α-cristobalite SiO2(101) with 4.9 single silanols per nm², reaction O-H* + SiHCl3 → O-SiHCl2* + HCl (first ligand exchange), 1.63 nm² cell / transition-state theory on ωB97M-V//r2SCAN+rVV10 with a CCSD(T) cluster correction (remark: r2SCAN+rVV10 missed its lab check on barriers) / base-10 logarithm of the rate constant (s⁻¹) at 300 °C, with the adsorbed state as the initial state 4.0 / base-10 logarithm of the rate constant (s⁻¹) at 400 °C, with the adsorbed state as the initial state 5.1
fully strained (unrelaxed in-plane) epitaxial Ta layer on Pd(100) / rev-vdW-DF2 (remark: the same calculation in r2SCAN+rVV10 missed its lab check on wetting) / energy per atom to add ML 1, referenced to strain-free bulk metal (negative if wetting) 0.21 eV / film growth energy per atom for monolayer 2, referenced to the relaxed bulk metal -0.36 eV / film growth energy per atom for monolayer 3, referenced to the relaxed bulk metal 0.31 eV / Δγ for the first monolayer, bulk-metal reference 0.45 J/m^2 / E_b per atom at 1 ML vs. free atoms (positive = bound) 8.04 eV / E_buried − E_overlayer per film atom, for the first monolayer under the top substrate layer -1.46 eV